First-principles data

PBEsol run on Pb₄SnS₂Se₃ [R3̄m] finished: lowest zone-center optical phonon frequency (negative if imaginary) = 34.14 cm⁻¹
r²SCAN run on Si₃Nb₄N₇ [R3̄m], at 6 GPa finished: near-Fermi-level density of states (DOS, window half-width ≈ 0.4 eV) = 0.373 states/eV per atom
r2SCAN+rVV10 run on TiN₂O₆F₂ [P3̄m1] finished: calculated minimum direct energy gap = 1.632 eV
PBEsol run on Mn-Zn compound MnZn₁₂ [Im3̄] finished: lowest zone-center optical phonon frequency (negative if imaginary) = 62.19 cm⁻¹
r²SCAN run on lithium thulium sulfide LiTmS₂ [R3̄m] finished: largest atomic spin magnetic moment = 1.844 Bohr magnetons
SevenNet-0 (machine-learned potential) run on PrSeCl [P4/nmm] finished: bulk modulus = 62 GPa
LDA (VWN) run on titanium silicide TiSi [P2₁3] finished: near-Fermi-level density of states (DOS, window half-width ≈ 0.2 eV) = 0.964 states/eV per atom
r²SCAN run on zirconium tungsten silicide Zr₂WSi₂ [P4/mbm], +0.8% biaxial strain in the (001) plane finished: 589 nm reflectivity = 51.55 %, real part of the complex refractive index at 589 nm = 3.596, extinction coefficient k at 589 nm = 2.927, real part of the complex refractive index at 193 nm = 2.371, extinction coefficient k at 193 nm = 2.281
rVV10 run on C₈H₉NSe [P1̄], +1.5% biaxial strain in the (001) plane finished: length of lattice vector a = 6.131 Å, b lattice parameter = 8.004 Å, lattice parameter c = 8.471 Å, calculated density = 1.676 g/cm3, mean nearest-neighbor separation = 1.159 Å, minimum first-shell distance around N = 1.040 Å
PBEsol run on Ti-Ta compound Ti₅Ta [P6̄2m], +2.4% uniaxial strain along [0001] finished: near-Fermi-level density of states (DOS, window half-width ≈ 0.2 eV) = 1.505 states/eV per atom, strain-induced change in total energy = 4.514 meV atom⁻¹, σ (uniaxial, tension positive) = 3.569 GPa
SevenNet-0 (machine-learned potential) run on Pd₂SSe [P4̄m2] (remark: without LO-TO splitting) finished: highest phonon wavenumber at q = 0 (without LO–TO splitting) = 352 cm⁻¹
r²SCAN run on CrIr2 [Cm] finished: near-Fermi-level density of states (DOS, window half-width ≈ 0.2 eV) = 0.784 states/eV per atom